non-crystalline HfO2 with 6.7 surface OH groups per square nanometer, inhibitor layer of butyl(dimethylamino)dimethylsilane (bound by SiMe2(nBu)(NMe2) + H* → SiC6H15* + C2H7N), slab cell with a surface area of 1.19 nm² by optB88-vdW//r²SCAN+rVV10 (remark: r2SCAN+rVV10 missed its lab check on layers' densities and losses; one patch of a glass that a learned potential made) => reaction energy per newly adsorbed molecule as the surface density rises from 0 to 0.8 molecules/nm² -1.47 eV, reaction energy per newly adsorbed molecule as the surface density rises from 0.8 to 1.7 molecules/nm² -1.32 eV, reaction energy per newly adsorbed molecule as the surface density rises from 1.7 to 2.5 molecules/nm² -1.07 eV, reaction energy per newly adsorbed molecule as the surface density rises from 2.5 to 3.3 molecules/nm² -0.51 eV
bare TiN(100) slab, inhibitor layer of butyltrihydroxysilane (bound by Si(nBu)(OH)3 → SiC4H11O3* + ½ H2), slab cell with a surface area of 1.78 nm² by optB88-vdW//r²SCAN+rVV10 (remark: r2SCAN+rVV10 missed its lab check on layers' densities and losses; its electronic state is in doubt) => reaction energy per newly adsorbed molecule as the surface density rises from 3.9 to 4.5 molecules/nm² -3.37 eV, reaction energy per newly adsorbed molecule as the surface density rises from 4.5 to 5 molecules/nm² -3.00 eV, reaction energy per newly adsorbed molecule as the surface density rises from 5 to 5.6 molecules/nm² -3.05 eV
non-crystalline Al2O3 with 7.2 surface OH groups per square nanometer, inhibitor layer of 2,2,6,6-tetramethyl-3,5-heptanedione (enol) (bound by Hthd + OH* → C11H19O2* + H2O), slab cell with a surface area of 1.11 nm² by ωB97M-V//r²SCAN+rVV10 (remark: r2SCAN+rVV10 missed its lab check on layers' densities and losses; one patch of a glass that a learned potential made; the slab has a lower form) => reaction energy per newly adsorbed molecule as the surface density rises from 0 to 0.9 molecules/nm² -1.05 eV, reaction energy per newly adsorbed molecule as the surface density rises from 0.9 to 1.8 molecules/nm² -0.98 eV, reaction energy per newly adsorbed molecule as the surface density rises from 1.8 to 2.7 molecules/nm² 2.86 eV
bare anatase TiO2(101), ordered monolayer of the carboxylic acid C3H6O2 (R-COOH → RCOO* + H*, R = ethyl, H* on a surface anion) by BEEF-vdW on rev-vdW-DF2 geometries (remark: not checked against measurements; a small difference, which magnifies errors) => ΔE per added molecule (2.58 → 3.45 molecules/nm², ΔE < 0 favorable) -1.2 eV